Ta5Co4P4 [No. 87] by r²SCAN → net magnetic moment 0.00 μB per atom
K2Np3SnS8 [No. 160] by r²SCAN+rVV10 → net magnetic moment 0.00 μB per atom